Calculated properties

optB88-vdW//rev-vdW-DF2 run on adlayer of NO on Al/Cu-terminated η2-CuAl(001) (axes b < c < a), A = 1.23 nm² (remark: not checked against measurements; the surface itself rearranges; at best metastable in rev-vdW-DF2) finished: mean energy of adsorption per adsorbed species at 5.7 nm⁻² (more negative = stronger binding, zero = unbound) = -2.80 eV